{"formula": "an O vacancy with added N near the interface of amorphous Al2O3 on bixbyite In2O3(001)", "case": "1.2 Å into the amorphous Al2O3 from interface 1", "xc": "HSE06", "remark": "one site in one model; this method missed its lab check", "ε(+3/+2) relative to the valence band maximum of bixbyite In2O3 [eV]": 1.32, "ε(+2/0) relative to the valence band maximum of bixbyite In2O3 [eV]": 2.01, "ε(0/-1) relative to the valence band maximum of bixbyite In2O3 [eV]": 2.56}